| formula | system | method | remark | ΔE<sub>B</sub>(Hf 4f7/2) relative to Hf with 4 N nearest neighbors in gas-phase Hf(NEtMe)4 [eV] |
|---|---|---|---|---|
| hydroxylated (001) face of monoclinic-phase HfO<sub>2</sub> bearing 7.6 bridging OH groups per square nanometer | Hf atom (in C6H17HfN2O; bonded to 2 N and O, and to 3 O of the surface) of the adsorbed product of the step O-Hf(NEtMe)3* + H2O → O-Hf(NEtMe)2(OH)* + HNEtMe (earlier: Hf(NEtMe)4 binds at O-H and loses NEtMe as HNEtMe), coverage 0.95 × 10¹⁴ cm⁻² | HSE06 ΔSCF on r²SCAN+rVV10 geometries | not checked against measurements; the product may have lower forms; less sure for a transition metal in a compound | 0.70 |